DFT results

HSE06 on r2SCAN geometries (VASP) gives interstitial Cu at the intrinsic stacking fault on (111) in AlSb [F-43m] (charge +1, relative to its lowest site in the bulk on the polar fault's lower-energy side) (remark: not checked against measurements; uncertain by about 0.005 eV from the potential step across the fault) an E_seg (0.0 Å from the fault midplane, coordinated by 3 Al + 3 Sb) of -0.053 eV.

PBEsol on rescaled r2SCAN geometries (VASP) predicts that zirconium on a boron site at a coherent twin boundary (CTB) on (111) in boron monoarsenide (BAs) [F-43m] (rotation twin, charge state +1, relative to the same bulk site on the lower-energy side of the polar boundary) (remark: not checked against measurements; uncertain by about 0.005 eV from the potential step across the fault) has a site energy E_site in hexagonal (ABA) stacking at a distance of 1.1 Å from the central plane of the fault in the anion-face direction of 0.229 eV and an E_seg (cubic stacking, 1.7 Å from the fault midplane toward the cation face) of -0.037 eV.

r2SCAN (VASP) predicts that carbon on a boron site at a coherent twin boundary (CTB) on (111) in boron monophosphide (BP) [F-43m] (rotation twin, charge state +1, relative to the same bulk site on the lower-energy side of the polar boundary) (remark: not checked against measurements; uncertain by about 0.005 eV from the potential step across the fault) has a site energy E_site in hexagonal (ABA) stacking at a distance of 1.0 Å from the central plane of the fault in the anion-face direction of 0.043 eV, an E_seg (cubic stacking, 1.6 Å from the fault midplane toward the cation face) of 0.078 eV, a site energy E_site in cubic (ABC) stacking at a distance of 3.6 Å from the central plane of the fault in the anion-face direction of 0.014 eV, an E_seg (cubic stacking, 4.3 Å from the fault midplane toward the cation face) of 0.042 eV and an E_seg (cubic stacking, 6.9 Å from the fault midplane toward the cation face) of 0.045 eV.

r2SCAN (VASP) predicts that tellurium occupying the silicon site at a triple Shockley fault with (5,3) stacking on the (0001) plane of carborundum (SiC) [P63mc] (polytype 4H, Zhdanov sequence running towards the Si face, q = 0, referenced to its cubic (k) site in the bulk) (remark: not checked against measurements) has a site energy E_site in cubic (ABC) stacking at a distance of 0.9 Å from the central plane of the fault in the anion-face direction of -0.297 eV, a site energy at 1.6 Å from the fault center toward the cation face (hexagonal stacking) of -0.166 eV, a site energy E_site in cubic (ABC) stacking at a distance of 3.5 Å from the central plane of the fault in the anion-face direction of -0.384 eV, an E_seg (cubic stacking, 4.1 Å from the fault midplane toward the cation face) of -0.108 eV and a site energy at 14.2 Å from the fault center toward the cation face (hexagonal stacking) of 0.002 eV.

r2SCAN+rVV10 on rescaled PBEsol geometries predicts that the cobalt impurity atom on the (0001) facet of elemental ruthenium (Ru) [P63/mmc] (stepped (01-19), unreconstructed, step type: A (close-packed, square microfacet), step sequence: alternating A/B, avg. terrace width: 10.5 Å, Co line density: 1 per 8.1 Å of step, reference state: Co occupying a top-layer Ru lattice site at the terrace center) (remark: not checked against measurements; a single point with large forces left, so relaxing it would change the energy; the sites may be in unlike magnetic states; this functional magnetizes the slab; a lower electronic state may be missing) has a site energy for substitution of a step-edge Ru atom of -0.32 eV, a substitutional site energy at a surface-layer Ru position at the step bottom of 0.12 eV, a site energy as a step-attached adatom (extra Ru atom referenced to the bulk) of -0.15 eV and a relative energy of the adatom-on-terrace configuration (additional Ru atom taken at the bulk energy per atom) of 0.91 eV.

DFT-PBEsol gives the aluminum impurity atom on the (111) facet of cobalt metal (Co) [Fm-3m] (unreconstructed vicinal (332) surface, close-packed B-type steps (triangular microfacet), terrace width 11.3 Å, one Al per 7.3 Å of step length, relative to Al substituting for a surface Co atom at the terrace center) (remark: not checked against measurements) a site energy for substitution of a step-edge Co atom of -0.09 eV, a substitutional site energy at a surface-layer Co position at the step bottom of 0.47 eV, a site energy as a step-attached adatom (extra Co atom referenced to the bulk) of 0.38 eV and a relative energy of the adatom-on-terrace configuration (additional Co atom taken at the bulk energy per atom) of 1.17 eV.

r2SCAN+rVV10 on rescaled PBEsol geometries predicts that the silicon impurity atom on the (110) facet of wolfram (W) [Im-3m] (unreconstructed vicinal (5 4 -1) surface, steps along [1-11], terrace width 11.6 Å, one Si per 8.2 Å of step length, relative to Si substituting for a surface-layer W atom at the terrace center) (remark: not checked against measurements) has a site energy for substitution of a step-edge W atom of -0.48 eV, a substitutional site energy at a surface-layer W position at the step bottom of 1.17 eV, a site energy as a step-attached adatom (extra W atom referenced to the bulk) of -0.37 eV and a relative energy of the adatom-on-terrace configuration (additional W atom taken at the bulk energy per atom) of 0.28 eV.

r2SCAN (VASP) gives Fe on In's site at the intrinsic stacking fault on (111) in InAs [F-43m] (charge 0, relative to its site in the bulk) (remark: not checked against measurements) a site energy at 0.4 Å from the fault center toward the cation face (hexagonal stacking) of -0.007 eV, a site energy E_site in hexagonal (ABA) stacking at a distance of 3.1 Å from the central plane of the fault in the anion-face direction of -0.011 eV, an E_seg (cubic stacking, 4.0 Å from the fault midplane toward the cation face) of 0.003 eV and an E_seg (cubic stacking, 11.1 Å from the fault midplane toward the cation face) of 0.000 eV.

PBEsol on rescaled r2SCAN geometries (VASP) gives beryllium on a silver site at a coherent twin boundary (CTB) on (111) in metallic silver (Ag) [Fm-3m] (ΔE = E(site) − E(bulk site)) (remark: not checked against measurements) a site energy at 0.0 Å from the fault center (hexagonal stacking) of -0.018 eV and a relative energy of the site with local cubic stacking at a distance of 2.4 Å from the middle of the fault of 0.002 eV.

PBEsol on rescaled r2SCAN geometries (VASP) gives Sb on Al's site at the intrinsic stacking fault on (111) in AlN [F-43m] (charge 0, relative to its site in the bulk) (remark: not checked against measurements) a site energy at 0.3 Å from the fault center toward the cation face (hexagonal stacking) of 0.358 eV, a site energy E_site in hexagonal (ABA) stacking at a distance of 2.2 Å from the central plane of the fault in the anion-face direction of 0.166 eV and a site energy E_site in cubic (ABC) stacking at a distance of 4.7 Å from the central plane of the fault in the anion-face direction of 0.022 eV.

DFT-PBEsol gives the gallium impurity atom on the (111) facet of copper (Cu) [Fm-3m] (unreconstructed vicinal (332) surface, close-packed B-type steps (triangular microfacet), terrace width 11.7 Å, one Ga per 7.6 Å of step length, relative to Ga substituting for a surface Cu atom at the terrace center) (remark: not checked against measurements; sensitive to the k-mesh) a site energy for substitution of a step-edge Cu atom of -0.07 eV, a substitutional site energy at a surface-layer Cu position at the step bottom of 0.29 eV, a site energy as a step-attached adatom (extra Cu atom referenced to the bulk) of 0.28 eV and a relative energy of the adatom-on-terrace configuration (additional Cu atom taken at the bulk energy per atom) of 0.88 eV.